Simulation summary

[r2SCAN+rVV10] amorphous Te45Ge44Se11 (remark: a learned potential made the glass; this method failed its lab check; its conductivities tend to be low): thermal conductivity (Allen-Feldman, 600 K) = 0.157 W/(m·K)
[r2SCAN+rVV10] amorphous Si0.79N0.11H0.1 (2.283 g/cm3) (remark: a learned potential made the glass): harmonic heat capacity at 100 K = 0.285 J/(g K), harmonic heat capacity at 150 K = 0.455 J/(g K), harmonic heat capacity at 200 K = 0.588 J/(g K), harmonic heat capacity at 250 K = 0.685 J/(g K), harmonic heat capacity at room temperature = 0.755 J/(g K), harmonic heat capacity at 400 K = 0.846 J/(g K)
[r2SCAN+rVV10] amorphous Al2O3-SiO2-B2O3 (molar ratio 51.7:33.3:15) (remark: a learned potential made the glass): density ρ = 2.678 g/cc, Young's modulus (Y) = 100.467 GPa, average cation coordination number = 4.112, average bond distance = 1.709 angstrom, per-atom formation energy = -3.007 eV atom⁻¹
[r2SCAN+rVV10] amorphous Ge22.22Sb22.22Te55.56 (remark: a learned potential made the glass): harmonic heat capacity at 100 K = 0.180 J/(g K), harmonic heat capacity at 150 K = 0.199 J/(g K), harmonic heat capacity at 200 K = 0.207 J/(g K), harmonic heat capacity at 250 K = 0.211 J/(g K), harmonic heat capacity at room temperature = 0.213 J/(g K), harmonic heat capacity at 400 K = 0.216 J/(g K)
[r2SCAN+D3] amorphous S45Ge35Si20 (remark: a learned potential made the glass): calculated gap without tail states = 1.812 eV
[DFT-HSE06] amorphous Al2O3, Sr on Al's site, mean over sites (remark: this method missed its lab check; a learned potential made the glass): ε_vert(0→-1) − E_VBM = 2.89 eV, vertical charge transition level below the CBM, charge 0 to -1 = 2.56 eV
[r2SCAN with HSE06's shift] amorphous Al2O3-Y2O3 (40 mol% Y2O3, balance Al2O3) (remark: a learned potential made the glass): calculated Tauc gap = 5.634 eV, real part of the refractive index at 633 nm = 1.808
[r2SCAN+rVV10] amorphous In75Zn13Ge12 oxide (remark: a learned potential made the glass): density ρ = 6.45 g/cc